Simulation summary

Compound  Case  Functional  Remark  Result
H-covered Ru(0001) (θ = 1 ML, fcc sites)  C atom (in C9H24NO3Si, which has no bond to the surface; bonded to 2 H, N and C) of reacted (3-aminopropyl)triethoxysilane (turned into C9H24NO3Si (with H from the slab, with no bond to the surface)), coverage 0.63 per nm²  PBEsol ΔSCF on r²SCAN+rVV10 geometries  its lab check passed, but had no case like this; other products may be lower; the hole is probably overscreened in this small cell  C 1s core-level binding energy (CLBE, Fermi-level reference, aligned to one measured peak) 287.25 eV
gas-phase dissociative ionization e⁻ + MoO(OMe)2 → MoO(OMe) + OCH3⁺ (rearranged) + 2 e⁻  -  CCSD(T)//ωB97X-D3(BJ)  not checked against measurements; some of this molecule's thresholds have a large triples correction; a ground state's spin is unsure  reaction threshold energy from thermochemistry at 0 K 11.15 eV
aqueous Si-N bond scission in Si(NHSiH3)2F-NHSiH3 (a cluster representing silicon nitride) by HF in the presence of H3O⁺  3 further explicit waters, etchant at 1 mol/L, its parts already together, associative path  DLPNO-CCSD(T)/CBS//B3LYP-D4 plus ωB97M-V/SMD solvation  this method missed its lab check; ωB97M-V's Si-N barriers are far below those from measured etch rates  Gibbs free energy of activation ΔG‡ at 25 °C for the greatest climb from the reactants or any previously reached minimum 35.9 kJ/mol; log₁₀(k_TST/s⁻¹) per bond (25 °C, [preassociated etchant] = 1 M) 6.5
fluorinated wurtzite ZnO(10-10) with 11.9 F/nm²  ligand transfer F* + BBr3 → Br* + BFBr2, which hands Br to a top Zn atom (originally bonded to 4 F and 1 O), 1.34 nm² cell  transition-state theory on RPBE//r²SCAN+rVV10  r2SCAN+rVV10 missed its lab check on barriers; a barrierless path may exist; a higher saddle may lie on the way; much of the barrier may be the way back from a partly reacted state; the barrier may be largely the molecule's release from another site; the surface is metastable, as it has a lower form  log10 of the rate per empty site in s⁻¹ for gas-phase reactant at 1 Torr crossing the barrier at 150 °C -7.8; log10 of the rate per empty site in s⁻¹ for gas-phase reactant at 1 Torr crossing the barrier at 250 °C -6.1; log10 of the rate per empty site in s⁻¹ for gas-phase reactant at 1 Torr crossing the barrier at 350 °C -4.9